Simulation summary

Crystal; Case; Theory; Remark; Energy barrier with respect to the adsorbed state [eV]; Transition-state energy relative to the separated reactants [eV]
a-HfO₂ with an OH site density of 6.7 sites/nm²; reaction OH* + OctSH → C8H17S* + H2O (OctSH = 1-octanethiol), 2.39 nm² cell; optB88-vdW//r2SCAN+rVV10; "r2SCAN+rVV10 missed its lab check on barriers; a lower path may exist; one patch of a glass that a learned potential made"; 0.62; -1.05
Si(100)-(2×1) surface with one OH and one H per dimer and all OH groups aligned on one side of the row; reaction Si-H* + Ru(tmm)(CO)3 → Si-Ru(CO)3(tmm·H)* (Ru(tmm)(CO)3 = tricarbonyl(trimethylenemethane)ruthenium), 1.18 nm² cell; optB88-vdW//r2SCAN+rVV10; "r2SCAN+rVV10 missed its lab check on barriers; from a constrained structure, not a true saddle"; 1.68; 1.00